Compound, Functional, Remark, "E_TS − E_IS, with the reactants adsorbed separately as the initial state [eV]"
the reaction Rh(CH2CHCH2)2* + O* → Rh(CH2CHCH2)(CH2CHCH)* + OH* on Rh(100), r²SCAN+rVV10//rev-vdW-DF2, the same calculation in rev-vdW-DF2 missed its lab check, 1.04
reaction Al(C2H5)3Cl* + ZrCp2Cl* → Zr(C2H5)Cp2Cl* + Al(C2H5)2Cl* on Al-terminated D023-ZrAl3(110), optB88-vdW//rev-vdW-DF2, "the same calculation in rev-vdW-DF2 missed its lab check; the path's real top is probably higher; only an estimate, as no saddle converged", 1.10